Computed values

LAK on r2SCAN geometries gives a hydroxyl's O at interstitial H (charge -1; with two electrons trapped on metals) in amorphous oxide with a metal composition of In:Ga:Zn = 1:3:2 (remark: such values missed their lab check; a learned potential made the glass; some sites may ionize in a larger cell; some sites include a lasting rearrangement of the glass; most sites are probably less stable than at charge +1) a ¹⁷O C_Q magnitude (mean of the 4 sites with 1 In and 1 Zn neighbors) of 6.10 MHz.
HSE06 on r2SCAN geometries predicts that the O atom (of those within 4 Å) whose 1s level changes most at an O vacancy (charge +2) in amorphous gallium zinc oxide with an atomic Ga:Zn ratio of 1:5 (remark: such values missed their lab check; a learned potential made the glass; some sites include a lasting rearrangement of the glass) has a magnitude of the ¹⁷O quadrupole coupling constant C_Q (e²qQ/h), mean of 3 sites bonded to 3 Zn of 3.64 MHz and a magnitude of the ¹⁷O quadrupole coupling constant C_Q (e²qQ/h), mean of 7 sites bonded to 4 Zn of 2.14 MHz.
r²SCAN gives the O atom (of those within 4 Å) whose 1s level changes most at an O vacancy holding one H (charge -1; with two electrons trapped on metals) in amorphous indium zinc oxide with an atomic In:Zn ratio of 1:2 (remark: such values missed their lab check; a learned potential made the glass; most sites may ionize in a larger cell; some sites include a lasting rearrangement of the glass; most sites are probably less stable than at charge +1) an average absolute ¹⁷O quadrupole coupling constant C_Q for 24 sites of 3.04 MHz, a min abs(C_Q) of ¹⁷O over 24 sites of 1.39 MHz, a maximum magnitude of the ¹⁷O quadrupolar coupling constant C_Q over 24 sites of 5.37 MHz, a variability (1 SD) in the magnitude of the ¹⁷O QCC (C_Q) across 24 sites of 1.18 MHz, a ¹⁷O C_Q magnitude (mean of the 3 sites with 2 In and 1 Zn neighbors) of 4.76 MHz and a ¹⁷O C_Q magnitude (mean of the 7 sites with 2 In and 2 Zn neighbors) of 2.52 MHz.
LAK on r2SCAN geometries predicts that the O atom (of those within 4 Å) whose 1s level changes most at an O vacancy holding two H (charge 0) in amorphous In-Ga-Zn oxide (In:Ga:Zn = 4:1:1) (remark: such values missed their lab check; a learned potential made the glass; some sites include a lasting rearrangement of the glass) has an average absolute ¹⁷O quadrupole coupling constant C_Q for 7 sites of 3.51 MHz, a min abs(C_Q) of ¹⁷O over 7 sites of 2.33 MHz, a maximum magnitude of the ¹⁷O quadrupolar coupling constant C_Q over 7 sites of 5.37 MHz and a variability (1 SD) in the magnitude of the ¹⁷O QCC (C_Q) across 7 sites of 1.06 MHz.
LAK on r2SCAN geometries predicts that the O atom (of those within 4 Å) whose 1s level changes most at an O vacancy (charge +2) in amorphous In-Ga-Zn oxide (In:Ga:Zn = 2:1:1) (remark: such values missed their lab check; a learned potential made the glass; some sites aren't minima in HSE06; some sites include a lasting rearrangement of the glass) has an average absolute ¹⁷O quadrupole coupling constant C_Q for 34 sites of 3.28 MHz, a min abs(C_Q) of ¹⁷O over 34 sites of 0.49 MHz, a maximum magnitude of the ¹⁷O quadrupolar coupling constant C_Q over 34 sites of 5.99 MHz, a variability (1 SD) in the magnitude of the ¹⁷O QCC (C_Q) across 34 sites of 1.32 MHz, a ¹⁷O C_Q magnitude (mean of the 4 sites with 2 In and 1 Ga neighbors) of 4.76 MHz and a size of the quadrupole coupling C_Q of ¹⁷O, mean over the 4 sites where it's bonded to 2 In, 1 Ga and 1 Zn of 2.75 MHz.
HSE06 on r2SCAN geometries predicts that the O atom (of those within 4 Å) whose 1s level changes most at interstitial H (charge -1) in am-InGaZnO4 (remark: such values missed their lab check; a learned potential made the glass; some sites aren't minima in HSE06; some sites include a lasting rearrangement of the glass; most sites probably have a lower form) has a ¹⁷O C_Q magnitude (mean of the 4 sites with 1 In and 2 Ga neighbors) of 5.19 MHz and a size of the quadrupole coupling C_Q of ¹⁷O, mean over the 5 sites where it's bonded to 1 In, 1 Ga and 1 Zn of 4.55 MHz.
LAK on r2SCAN geometries gives a hydroxyl's O at interstitial H (charge -1; with two electrons trapped on metals) in amorphous gallium zinc oxide with an atomic Ga:Zn ratio of 2:1 (remark: such values missed their lab check; a learned potential made the glass; some sites may ionize in a larger cell; some sites aren't minima in HSE06; most sites include a lasting rearrangement of the glass) a ¹⁷O C_Q magnitude (mean of the 10 sites with 1 Ga and 2 Zn neighbors) of 5.38 MHz.
LAK on r2SCAN geometries gives the O atom (of those within 4 Å) whose 1s level changes most at an O vacancy (charge 0) in amorphous oxide with a metal composition of In:Ga:Zn = 10:1:1 (remark: such values missed their lab check; a learned potential made the glass; some sites may ionize in a larger cell; some sites aren't minima in HSE06; some sites include a lasting rearrangement of the glass) an average absolute ¹⁷O quadrupole coupling constant C_Q for 26 sites of 3.32 MHz, a min abs(C_Q) of ¹⁷O over 26 sites of 1.05 MHz, a maximum magnitude of the ¹⁷O quadrupolar coupling constant C_Q over 26 sites of 5.63 MHz, a variability (1 SD) in the magnitude of the ¹⁷O QCC (C_Q) across 26 sites of 1.36 MHz, a ¹⁷O C_Q magnitude (mean of the 4 sites with 2 In and 1 Ga neighbors) of 4.37 MHz and a magnitude of the ¹⁷O quadrupole coupling constant C_Q (e²qQ/h), mean of 6 sites bonded to 3 In of 4.70 MHz.
HSE06 on r2SCAN geometries gives a hydroxyl's O at interstitial H (charge -1; with two electrons trapped on metals) in amorphous gallium zinc oxide with an atomic Ga:Zn ratio of 5:1 (remark: such values missed their lab check; a learned potential made the glass; some sites may ionize in a larger cell; some sites aren't minima in HSE06; most sites include a lasting rearrangement of the glass) a ¹⁷O C_Q magnitude (mean of the 7 sites with 1 Ga and 1 Zn neighbors) of 7.15 MHz.
LAK on r2SCAN geometries gives a hydroxyl's O at interstitial H (charge +1) in amorphous In-Ga-Zn oxide (In:Ga:Zn = 2:1:3) (remark: such values missed their lab check; a learned potential made the glass; some sites include a lasting rearrangement of the glass) an average absolute ¹⁷O quadrupole coupling constant C_Q for 29 sites of 5.37 MHz, a min abs(C_Q) of ¹⁷O over 29 sites of 3.10 MHz, a maximum magnitude of the ¹⁷O quadrupolar coupling constant C_Q over 29 sites of 7.13 MHz, a variability (1 SD) in the magnitude of the ¹⁷O QCC (C_Q) across 29 sites of 1.01 MHz, a ¹⁷O C_Q magnitude (mean of the 8 sites with 2 In and 1 Zn neighbors) of 5.38 MHz and a magnitude of the ¹⁷O quadrupole coupling constant C_Q (e²qQ/h), mean of 3 sites bonded to 3 In of 5.80 MHz.
LAK on r2SCAN geometries predicts that the O atom (of those within 4 Å) whose 1s level changes most at an O vacancy holding two H (charge 0) in amorphous indium gallium oxide with an atomic In:Ga ratio of 2:1 (remark: such values missed their lab check; a learned potential made the glass; some sites aren't minima in HSE06; some sites include a lasting rearrangement of the glass) has an average absolute ¹⁷O quadrupole coupling constant C_Q for 8 sites of 3.33 MHz, a min abs(C_Q) of ¹⁷O over 8 sites of 1.58 MHz, a maximum magnitude of the ¹⁷O quadrupolar coupling constant C_Q over 8 sites of 5.25 MHz and a variability (1 SD) in the magnitude of the ¹⁷O QCC (C_Q) across 8 sites of 1.34 MHz.
LAK on r2SCAN geometries gives the O atom (of those within 4 Å) whose 1s level changes most at an O vacancy holding one H (charge -1; with two electrons trapped on metals) in amorphous oxide with a metal composition of In:Ga:Zn = 5:1:3 (remark: such values missed their lab check; a learned potential made the glass; most sites may ionize in a larger cell; most sites are probably less stable than at charge +1) an average absolute ¹⁷O quadrupole coupling constant C_Q for 18 sites of 3.35 MHz, a min abs(C_Q) of ¹⁷O over 18 sites of 1.63 MHz, a maximum magnitude of the ¹⁷O quadrupolar coupling constant C_Q over 18 sites of 6.01 MHz, a variability (1 SD) in the magnitude of the ¹⁷O QCC (C_Q) across 18 sites of 1.18 MHz, a ¹⁷O C_Q magnitude (mean of the 4 sites with 2 In and 2 Zn neighbors) of 2.81 MHz and a size of the quadrupole coupling C_Q of ¹⁷O, mean over the 3 sites where it's bonded to 1 In, 1 Ga and 1 Zn of 4.65 MHz.
r²SCAN predicts that the O atom (of those within 4 Å) whose 1s level changes most at interstitial H (charge -1) in amorphous indium zinc oxide with an atomic In:Zn ratio of 1:1 (remark: such values missed their lab check; a learned potential made the glass; some sites may ionize in a larger cell; some sites aren't minima in HSE06; some sites include a lasting rearrangement of the glass; most sites probably have a lower form) has an average absolute ¹⁷O quadrupole coupling constant C_Q for 29 sites of 3.57 MHz, a min abs(C_Q) of ¹⁷O over 29 sites of 1.40 MHz, a maximum magnitude of the ¹⁷O quadrupolar coupling constant C_Q over 29 sites of 5.97 MHz, a variability (1 SD) in the magnitude of the ¹⁷O QCC (C_Q) across 29 sites of 1.25 MHz, a ¹⁷O C_Q magnitude (mean of the 4 sites with 2 In and 1 Zn neighbors) of 4.95 MHz and a ¹⁷O C_Q magnitude (mean of the 5 sites with 2 In and 2 Zn neighbors) of 2.82 MHz.
r²SCAN gives a hydroxyl's O at interstitial H (charge +1) in am-In2O3 (remark: such values missed their lab check; a learned potential made the glass; some sites aren't minima in HSE06; some sites include a lasting rearrangement of the glass) an average absolute ¹⁷O quadrupole coupling constant C_Q for 29 sites of 5.22 MHz, a min abs(C_Q) of ¹⁷O over 29 sites of 2.82 MHz, a maximum magnitude of the ¹⁷O quadrupolar coupling constant C_Q over 29 sites of 6.54 MHz, a variability (1 SD) in the magnitude of the ¹⁷O QCC (C_Q) across 29 sites of 0.92 MHz, a magnitude of the ¹⁷O quadrupole coupling constant C_Q (e²qQ/h), mean of 6 sites bonded to 2 In of 5.35 MHz and a magnitude of the ¹⁷O quadrupole coupling constant C_Q (e²qQ/h), mean of 22 sites bonded to 3 In of 5.20 MHz.